Computed values

vdW-DF-cx run on TiRuSr₂O₆ in P4/mmm, 8 GPa finished: calculated band gap = 0.00 eV
PBEsol run on AlCo in R3̄m finished: calculated band gap = 0.00 eV [lab value: AlCo (Pm-3m): band gap = 0 eV (metallic, no gap)]
r2SCAN run on cristobalite-type BAsO₄ in I4̄, +3% uniaxial deformation along [110], cell otherwise fixed finished: calculated band gap = 4.85 eV
PBEsol run on GaSc₂N₃ in P3̄m1, biaxial ε∥ = +2.4%, (0001) plane finished: calculated band gap = 0.69 eV
PBEsol run on WGeSi in Cmmm, +2.4% (001) biaxial strain, out-of-plane dimension fixed finished: calculated band gap = 0.00 eV
GW (G₀W₀@PBE) run on Mg2ZnO3 in P-3m1, +1% biaxial strain in the (11-20) plane finished: calculated band gap = 4.87 eV
PBE run on MoTiW₂Se₈ in Pmm2, biaxial ε∥ = -1%, (010) plane finished: calculated band gap = 0.00 eV
WC run on hcp Cd in P6₃/mmc, 8 GPa finished: calculated band gap = 0.00 eV [lab value: Cd (P63/mmc) at ambient pressure: band gap = 0 eV (a metal, no gap)]
WC run on β-Si₃N₄, 8 GPa finished: calculated band gap = 4.22 eV [lab value: Si3N4 (amorphous) at ambient pressure: band gap = 5.0 eV (298 K)]
LDA run on GaInSe₂ in R3m (remark: doubtful: the gap is so narrow that the bands may be crossed or inverted) finished: calculated band gap = 0.13 eV
revPBE run on TaKO₃ in Pm3̄m, +1.6% (001) biaxial strain, out-of-plane dimension fixed finished: calculated band gap = 2.15 eV [lab value: unstrained TaKO3 (Pm-3m): band gap = 3.4 eV]
vdW-DF-C09 run on Fe3In2 in R-3m, -0.5% biaxial strain in the (0001) plane finished: calculated band gap = 0.00 eV